4H-SiC [#186], initialized in form 2 of P63mc by MEAM (force field) => ΔE relative to R3m 2.19 meV atom⁻¹